Calculated properties

r²SCAN predicts that SrCaO₂ (R3̄m, #166) (+1.2% axial strain in the [0001] direction) has a calculated electronic band gap of 3.9 eV.